First-principles data

orthorhombic Ir3Y4Ge in Pmm2
functional: DFT (r2SCAN)
η of the EFG at Ge: 0.24

tetragonal Au2NbMg in P4/mmm
functional: DFT (r2SCAN)
η of the EFG at Au: 0.00
modulus of the gold nuclear quadrupole coupling e²Qq/h: 29.7 MHz
highest ν_NQR(Au): 14.9 MHz

hexagonal Bi2PtZr3Hf3 in P-62m
functional: DFT (r2SCAN)
η of the EFG at Hf: 0.87

orthorhombic Ir4RhCo3 in Pmma
functional: DFT (r2SCAN)
η of the EFG at Rh: 0.67

CaPtGeSi in Cmcm
functional: DFT (r2SCAN)
η of the EFG at Ge: 0.30

orthorhombic Pt5SrGe2 in Immm
functional: DFT (r2SCAN)
η of the EFG at Ge: 0.18

tetragonal AlIr5Sc2B2 in P4/mbm
functional: DFT (r2SCAN)
η of the EFG at B: 0.57

K3Ag3HgBr8 in R-3m
functional: r2SCAN+rVV10
η of the EFG at Ag: 0.07